DFT results

Calculations on the (010) surface of LuO2 in C2/m (7.1 Å film) with r²SCAN+SOC yield an E_vac − E_CBM of 1.46 eV. With HSE06, we obtain for a (110)-oriented surface of Sc3ZnAl2 in P4/mmm (film 7.0 angstroms in thickness) (remark: doubtful: the cells may differ in a second way, such as a distortion that only some of them made, so their differences needn't come from the stated change) a work function of 4.02 eV. Calculations on the point defect Va_In^{0} in Rh2NiInC in P4/mmm (30-atom supercell, elemental reference states) with r²SCAN+rVV10 yield a formation energy E_f of 1.93 eV. Calculations on a neutral Bi-on-Te antisite in La2BiSbTe2 in P-4m2 (24-atom cell) with HSE06 (remark: doubtful) yield a total spin magnetic moment of the cell of 0.497 Bohr magnetons and a highest spin moment of any atom of 0.199 Bohr magnetons. Calculations on the point defect Ge_N in Sc4N2Se3 in C2/m (on 1 of 6 sublattice sites) with r2SCAN yield a total spin magnetic moment of the cell of 1 Bohr magnetons and a highest spin moment of any atom of 0.296 Bohr magnetons. Calculations on the (010) surface of Zr2Ti3N5 in Immm (4.4 Å film) with LDA yield a work function of 3.01 eV. Calculations on the point defect Ru_Ir in MgTaIrZn in F-43m (on 1 of 8 sublattice sites) with LDA yield a calculated HOMO-LUMO energy gap ΔEHL of 0.000 eV. Calculations on Rh4Ni3PtGe4 in P-43m with r2SCAN yield a mass density of 10.06 g/cm^3, an average nearest-neighbor distance ⟨dNN⟩ of 2.417 Å, a lattice constant a of 5.616 Å, a mean nearest-neighbour (NN) distance of platinum for a coordination number of 4 of 2.475 Å and a mean nearest-neighbour (NN) distance of nickel for a coordination number of 4 of 2.418 Å. With HSE06, we obtain for the (110) surface of RhCoAl2 in Fm-3m (8.2 Å film) a mean density of states in a window of roughly ±0.2 eV centred on EF of 0.301 states/eV per atom. Calculations on Cs4RhO4 in I4/m with PBEsol (remark: not the ground state) yield a mean atomic volume of 23.9 Å³/atom. With r2SCAN, we obtain for the point defect Sn_In (next to 4 In and 8 Ti) in Ti5In3 in Cmmm (on 1 of 12 sublattice sites) a lattice constant a of 8.470 Å, a unit-cell parameter b of 8.467 Å, a lattice parameter c of 4.147 Å, an average distance from the dopant site to its 12 nearest neighbors of 3.008 Å and a change in cell volume per atom of 0.058 %. With BEEF-vdW, we obtain for HfZrTiS2Se4 in P-1 (remark: doubtful: it includes the strain energy of another functional's geometry) an enthalpy of mixing ΔH_mix from the C2/m end members Hf2TiS2Se4 and Zr2TiS2Se4 of 0.103 meV/atom. Calculations on the point defect Sb_In^{0} (next to 3 P and 1 Sb) in In5AlP4Sb2 in Pmm2 (calculated in a cell of 24 atoms) with DD-PBE0 yield a total spin magnetic moment of the cell of 0.000 Bohr magnetons and a highest spin moment of any atom of 0.000 Bohr magnetons. With r2SCAN, we obtain for a neutral Li vacancy (site 2 of 3) in Li5Tl2 in R-3m (28-atom cell, Li-rich) a formation energy E_f of 0.98 eV. With PET-OMAD-S (machine-learned potential), we obtain for Y3Ir in Pnma a formation energy from the elements of -0.54 eV per atom. Calculations on Zn substituting for Ti in ramsdellite TiO2 in Pnma (1 in 8) with PBEsol+SOC yield a total spin magnetic moment of the cell of 1.998 Bohr magnetons, a highest spin moment of any atom of 0.499 Bohr magnetons and a maximum absolute local orbital moment of 0.005 Bohr magnetons. With HISS, we obtain for a (10-10)-oriented surface of Mo2GaC MAX phase (film 10.5 angstroms in thickness) a mean density of states in a window of roughly ±0.2 eV centred on EF of 0.457 states/eV per atom. With WC, we obtain for Sr2MnNi3Ge4 in C222 a mean density of states in a window of roughly ±0.4 eV centred on EF of 0.621 states/eV per atom, a spin polarisation of the electronic states near the Fermi level of 2.07 % and a highest spin moment of any atom of 3.146 Bohr magnetons. With r2SCAN, we obtain for UBN in Cmcm a formation energy from the elements of -1.13 eV per atom. Calculations on a (110)-oriented surface of W5Ag2 in C2/m (film 8.7 angstroms in thickness) with PBEsol yield a work function of 4.65 eV. Calculations on a neutral Bi vacancy in Ra2ZnBi2 in C2/c (30-atom cell, from the pure elements) with r2SCAN yield a formation energy E_f of 2.73 eV. Calculations on a (001)-oriented surface of Na3NbSe4 in I-43m (film 11.0 angstroms in thickness) with r2SCAN yield an ionisation energy of 6.06 eV. Calculations on the (100) surface of KNaSmNbO5 in P4/nmm (5.6 Å film) with r2SCAN yield a highest spin moment of any atom of 4.858 Bohr magnetons. Calculations on a (110) film of ThIrBi (about 7 Å thick, with Sc for the outermost Th) with PBEsol yield a work function of 3.98 eV.